{"compound": "LiNbO3-type LiTaO3", "system": "lead replacing lithium, each chemical potential set to the energy per atom of the pure element", "method": "rev-vdW-DF2 with HSE06 band edges", "remark": "not checked against measurements", "ΔHf (EF = E_VBM + Eg/2) [eV]": 3.51, "lowest-formation-energy charge state at midgap [e]": 1}
{"compound": "cubic Al4Sb3As", "space_group": "No. 215", "system": "selenium replacing arsenic, ordered structure, atoms exchanged with the bulk elements", "method": "DFT-HSE06", "remark": "not checked against measurements", "ΔHf (EF = E_VBM + Eg/2) [eV]": -0.10, "lowest-formation-energy charge state at midgap [e]": 1, "formation energy in the +1 charge state with the Fermi level at the valence band maximum [eV]": -0.81}